Computed values

compound & symmetry & functional & energy separation between the two highest valence bands [eV] \\
\hline
BiH$_{2}$O$_{6}$Re & P1, no. 1 & DFT (r2SCAN) & 0.49 \\
LaMnN$_{4}$Sr & P2$_{1}$/m, no. 11 & DFT (r2SCAN) & 0.00 \\
Br$_{6}$Cs$_{2}$PbZn & Fm$\bar{3}$m, no. 225 & r²SCAN+rVV10 & 0.57 \\
AlCa$_{3}$P$_{3}$ & P2$_{1}$/c, no. 14 & DFT (r2SCAN) & 0.00 \\
C21H48N3NaZn & P1 & r²SCAN+rVV10 & 0.49 \\
Na$_{3}$PdRh$_{3}$S$_{8}$ & R$\bar{3}$m, no. 166 & DFT (r2SCAN) & 0.07 \\
C$_{7}$H$_{6}$ClNO$_{2}$ & P$\bar{1}$, no. 2 & r²SCAN+rVV10 & 0.01 \\
BaSn$_{2}$Te$_{3}$ & C2/c, no. 15 & r²SCAN+rVV10 & 0.07 \\
K3Pm2SmO6 & C2/m & DFT (r2SCAN) & 0.00 \\
IF$_{7}$ (iodine heptafluoride) & Aea2, no. 41 & r²SCAN+rVV10 & 0.00 \\
Mg$_{3}$N$_{4}$SrTi & Cm, no. 8 & DFT (r2SCAN) & 0.07 \\
Li$_{3}$NaS$_{6}$Zr$_{2}$ & C2/m, no. 12 & DFT (r2SCAN) & 0.01 \\